Computed values

compound, space group, functional, theoretical E_g^dir [eV], theoretical band-gap energy (incl. SOC) [eV], volumetric mass density [g/cm3], E_hull (compound itself excluded from the hull) [meV/atom], experiment
CaTa₂O₆, "P-31m, trigonal", HSE, 5.92, 5.90, 6.86, 29, CaTa2O6 (phase not stated): band gap = 4.0 eV